DFT results

1. reaction AlH3(N(CH3)3)* → AlH3* + N(CH3)3* on Al/Ir-terminated IrAl(110) precovered with 2.9 PF3 per nm², 1.02 nm² cell: RPBE//rev-vdW-DF2 (remark: only an estimate, as no saddle converged) ETS − E(gas-phase reactant) -1.06 eV, transition-state energy relative to that on the clean surface, both referenced to the gas phase 0.98 eV
2. SiH2Cl2* → SiHCl2* + H* on CoSi2(111), Si-terminated, 3.4 acac nm⁻² precoverage, 1.49 nm² cell, acac: acetylacetonate: optB88-vdW//rev-vdW-DF2 (remark: the same calculation in rev-vdW-DF2 missed its lab check on clean surfaces' barriers; the layer has a lower arrangement that the search missed; the surface itself rearranges; counts from the reactant's rearranged layer; the top may be too high, as its layer is in a higher form than the reactant's) ETS − E(gas-phase reactant) 0.29 eV
3. reaction AlH3(N(CH3)3)* → AlH2(N(CH3)3)* + H* on Ir(111) precovered with 1.9 hfac per nm², 1.61 nm² cell, hfac: hexafluoroacetylacetonate: rev-vdW-DF2 (remark: this method missed its lab check on clean surfaces' barriers) ETS − E(gas-phase reactant) -4.74 eV
4. reaction Ti(N(CH3)2)4* → Ti(N(CH3)2)3* + N(CH3)2* on Si-terminated C54-TiSi2(111) precovered with 7.7 CH3 per nm², 1.82 nm² cell: rev-vdW-DF2 (remark: this method missed its lab check on clean surfaces' barriers; the barrier may be too high, as the path starts above the reactants' lowest state; the surface itself rearranges; the layer rearranges into a higher form than its reference, and a lower one may exist) ETS − E(gas-phase reactant) 1.75 eV
5. the reaction RuF5* → RuF4* + F* on Al-terminated RuAl(100) precovered with 2.8 CH3CH(CH2)CH3 per nm², 1.07 nm² cell: r²SCAN+rVV10//rev-vdW-DF2 (remark: the same calculation in rev-vdW-DF2 missed its lab check on clean surfaces' barriers; any barrier to entering the layer is left out) ETS − E(gas-phase reactant) -8.10 eV
6. Si3H8(a) → SiH3SiHSiH3(a) + H(a) on the Si-terminated (110) face of Mo5Si3: optB88-vdW//rev-vdW-DF2 (remark: the same calculation in rev-vdW-DF2 missed its lab check; it probably has a faster way to split; a reactant or product has no intact minimum) ETS − E(gas-phase reactant) -0.77 eV
7. reaction AlH3(N(CH3)3)* → AlH3* + N(CH3)3* on Ru(0001) precovered with 3.1 Me-amd per nm², 1.59 nm² cell, Me-amd: N,N'-dimethylacetamidinate: RPBE//rev-vdW-DF2 (remark: the barrier may be too high, as the path starts above the reactants' lowest state) ETS − E(gas-phase reactant) 1.11 eV
8. the reaction SiH3Cl* → SiH2Cl* + H* on Si-terminated IrSi(011) (axes b < a < c) precovered with 4.4 PF3 per nm², 1.57 nm² cell: r²SCAN+rVV10//rev-vdW-DF2 (remark: the same calculation in rev-vdW-DF2 missed its lab check on clean surfaces' barriers; any barrier to entering the layer is left out) ETS − E(gas-phase reactant) -0.27 eV
9. reaction Ni(CH2CHCH2)(Cp)* → Ni(cyclo[CCHCHCHCH])(CH2CHCH2)* + H* on Ni-terminated δ-Ni2Si(100) (axes b < a < c) precovered with 5.7 CH3 per nm², 1.05 nm² cell: optB88-vdW//rev-vdW-DF2 (remark: the same calculation in rev-vdW-DF2 missed its lab check on clean surfaces' barriers; the layer rearranges into a higher form than its reference, and a lower one may exist; the barrier may be too low, as DFT didn't follow the whole path; any barrier to entering the layer is left out) ETS − E(gas-phase reactant) -0.31 eV
10. surface reaction SiH2Cl2_ad → SiH2Cl_ad + Cl_ad on Si-terminated WSi2(112) (tetragonal phase) in the presence of 6.4 coadsorbed Br per nm², 1.24 nm² cell: optB88-vdW//rev-vdW-DF2 (remark: the same calculation in rev-vdW-DF2 missed its lab check on clean surfaces' barriers; the layer has a lower arrangement that the search missed; the surface itself rearranges) ETS − E(gas-phase reactant) 1.53 eV, transition-state energy relative to that on the clean surface, both referenced to the gas phase 1.50 eV
11. reaction chd* → cyclo[CH2CHCHCHCHCH]* + H* on Rh(111) precovered with 6.0 Cl per nm², 1.01 nm² cell, chd: 1,3-cyclohexadiene: optB88-vdW//rev-vdW-DF2 (remark: the same calculation in rev-vdW-DF2 missed its lab check on clean surfaces' barriers; the layer rearranges into a higher form than its reference, and a lower one may exist; any barrier to entering the layer is left out) ETS − E(gas-phase reactant) -0.87 eV
12. reaction Al(CH3)2Cl* → Al(CH3)Cl* + CH3* on Al-terminated θ-CuAl2(001) precovered with 2.2 Me-amd per nm², 1.83 nm² cell, Me-amd: N,N'-dimethylacetamidinate: r²SCAN+rVV10//rev-vdW-DF2 (remark: the same calculation in rev-vdW-DF2 missed its lab check on clean surfaces' barriers; the layer has a lower arrangement that the search missed; the barrier may be too high, as the path starts above the reactants' lowest state; counts from the reactant's rearranged layer; the top may be too high, as its layer is in a higher form than the reactant's) ETS − E(gas-phase reactant) -0.72 eV
13. the reaction SiH3CH3* → SiH2CH3* + H* on Co/Si-terminated CoSi(100) precovered with 6.8 CH3 per nm², 1.17 nm² cell: r²SCAN+rVV10//rev-vdW-DF2 (remark: the same calculation in rev-vdW-DF2 missed its lab check on clean surfaces' barriers; the layer rearranges into a higher form than its reference, and a lower one may exist; any barrier to entering the layer is left out; the slab's lower magnetic state isn't used) ETS − E(gas-phase reactant) -0.33 eV
14. *MoO2I2 → *MoO2I + *I on Mo(321) predosed with aluminum to 5.4 atoms nm⁻², 1.11 nm² cell: RPBE//rev-vdW-DF2 ETS − E(gas-phase reactant) -3.25 eV, transition-state energy relative to that on the clean surface, both referenced to the gas phase 1.41 eV
15. Al(CH3)2F(a) → Al(CH3)F(a) + CH3(a) on the platinum (111) surface: rev-vdW-DF2 (remark: this method missed its lab check; further bonds break past the saddle) ETS − E(gas-phase reactant) -2.30 eV
16. reaction Si3H8* → SiH3SiH2* + SiH3* on Ru/Si-terminated CsCl-type RuSi(110) precovered with 3.1 PF3 per nm², 0.97 nm² cell: RPBE//rev-vdW-DF2 (remark: the saddle has no imaginary mode on a rigid slab; the barrier may be too low, as DFT didn't follow the whole path) ETS − E(gas-phase reactant) 0.72 eV, transition-state energy relative to that on the clean surface, both referenced to the gas phase 1.95 eV
17. elementary step TaBr5* → TaBr4* + Br* on the Si termination of TaSi2(10-12) at 7.9 nm⁻² Cl precoverage, 1.53 nm² cell: RPBE//rev-vdW-DF2 (remark: the surface itself rearranges; counts from the reactant's rearranged layer; the top may be too high, as its layer is in a higher form than the reactant's; may include a further rebuilding of the surface) ETS − E(gas-phase reactant) 1.72 eV
18. MoOCl4* → MoOCl3* + Cl* on Si-terminated Mo3Si(110) with 7.4 Cl nm⁻² preadsorbed, 1.35 nm² cell: rev-vdW-DF2 (remark: this method missed its lab check on clean surfaces' barriers; the layer rearranges into a higher form than its reference, and a lower one may exist; any barrier to entering the layer is left out; only an estimate, as no saddle converged) ETS − E(gas-phase reactant) 0.07 eV
19. elementary step *SiFI3 → *SiI3 + *F on the Ni/Si-terminated (010) facet of NiSi in the cell setting with b < a < c: optB88-vdW//rev-vdW-DF2 (remark: the same calculation in rev-vdW-DF2 missed its lab check; it probably has a faster way to split; only an estimate, as no saddle converged; a reactant or product has no intact minimum) ETS − E(gas-phase reactant) -1.03 eV
20. elementary step TiI4* → TiI3* + I* on the Al termination of Al3Ti(110) at 17.9 nm⁻² Ti precoverage, 1.4 nm² cell: optB88-vdW//rev-vdW-DF2 (remark: the same calculation in rev-vdW-DF2 missed its lab check on clean surfaces' barriers; the program warned about an electronic state) ETS − E(gas-phase reactant) -7.01 eV, transition-state energy relative to that on the clean surface, both referenced to the gas phase -4.68 eV
21. elementary step Si3H8* → SiH3SiHSiH3* + H* on the Si termination of NbSi2(10-12) at 16.3 nm⁻² F precoverage, 1.53 nm² cell: r²SCAN+rVV10//rev-vdW-DF2 (remark: the same calculation in rev-vdW-DF2 missed its lab check on clean surfaces' barriers; the layer has a lower arrangement that the search missed; the surface itself rearranges; counts from the reactant's rearranged layer; may include a further rebuilding of the surface) ETS − E(gas-phase reactant) 0.64 eV
22. the reaction SiH2I2* → SiH2I* + I* on Si-terminated NiSi2(111) precovered with 8.7 Cl per nm², 1.15 nm² cell: rev-vdW-DF2 (remark: this method missed its lab check on clean surfaces' barriers; the barrier may be too high, as the path starts above the reactants' lowest state; the surface itself rearranges; the layer rearranges into a higher form than its reference, and a lower one may exist) ETS − E(gas-phase reactant) 2.06 eV